Computed values

MnGaGe [No. 129], -2.4% uniaxial strain along [100] | BEEF-vdW | density of states within about 0.2 eV of the Fermi energy 0.495 states/eV per atom | spin polarization near the Fermi level 19.89 % | maximum site-projected spin moment 2.289 μ_B [observed: unstrained MnGaGe (Cu2Sb type, P4/nmm): ordered moment 1.66 μB (for Mn, M(I) site)]
Nb$_{2}$W$_{5}$ [No. 166], +1% biaxial strain in the (0001) plane, other dimensions held | r2SCAN+SOC | density of states within about 0.2 eV of the Fermi energy 0.374 states/eV per atom | total energy per atom referenced to zero strain 6.256 meV per atom | average in-plane normal stress (+ tensile, − compressive) 5.936 GPa
Ag$_{2}$HfZn$_{3}$ [No. 123] | MS1 | density of states within about 0.2 eV of the Fermi energy 0.387 states/eV per atom
MgHfAu$_{4}$Zn$_{2}$ [No. 123] | r²SCAN | density of states within about 0.2 eV of the Fermi energy 0.353 states/eV per atom
AuNi$_{5}$Sn$_{2}$ [No. 139] | MS0 (remark: doubtful: the average over energy may be far from the value at the Fermi level itself, and can even change the other way) | density of states within about 0.2 eV of the Fermi energy 0.512 states/eV per atom
Mg$_{5}$PdAl [No. 123] | rev-vdW-DF2 | density of states within about 0.2 eV of the Fermi energy 0.316 states/eV per atom
TiRh$_{3}$ [No. 194] | LDA | density of states within about 0.2 eV of the Fermi energy 0.864 states/eV per atom
Nb$_{2}$Ru [No. 164], at 8 GPa | MS0 | density of states within about 0.2 eV of the Fermi energy 0.416 states/eV per atom
Y$_{2}$CuPd [No. 225] | r²SCAN | density of states within about 0.2 eV of the Fermi energy 0.651 states/eV per atom | average Fermi velocity 5.667 10⁵ m/s | direction-averaged Drude plasma frequency 5.617 eV | orientation-averaged ρλ product 9.461 10⁻¹⁶ Ω m²
Y2RuPdZn [Imm2], on the lattice of Y2RuNiZn | TM | density of states within about 0.2 eV of the Fermi energy 0.569 states/eV per atom
VPd2 [Immm], -2.4% uniaxial strain along [001] | rev-vdW-DF2 | density of states within about 0.2 eV of the Fermi energy 0.846 states/eV per atom | average Fermi velocity 4.035 10⁵ m/s | total energy per atom referenced to zero strain 5.550 meV per atom | longitudinal stress in uniaxial tension (+) or compression (−) -5.392 GPa
MgPtPd$_{2}$ [No. 123], +1% biaxial strain in the (001) plane | r²SCAN | density of states within about 0.2 eV of the Fermi energy 0.907 states/eV per atom | average Fermi velocity 3.863 10⁵ m/s | total energy per atom referenced to zero strain 0.897 meV per atom | average in-plane normal stress (+ tensile, − compressive) 1.089 GPa
HfWGa [No. 74] | BLYP | density of states within about 0.2 eV of the Fermi energy 0.659 states/eV per atom
VW2B2 [P4/mbm] | r2SCAN-L | density of states within about 0.2 eV of the Fermi energy 0.454 states/eV per atom
NbPd$_{3}$ [No. 194] | rMS-RPBEl | density of states within about 0.2 eV of the Fermi energy 0.551 states/eV per atom
CrPtS$_{2}$ [No. 166] | GGA-PBEsol | density of states within about 0.2 eV of the Fermi energy 0.735 states/eV per atom | average Fermi velocity 3.071 10⁵ m/s | spin polarization near the Fermi level 37.00 % | Voigt–Reuss–Hill shear modulus 73.19 GPa | Young's modulus E in the Hill approximation 188.6 GPa | C$_{11}$ 183.9 GPa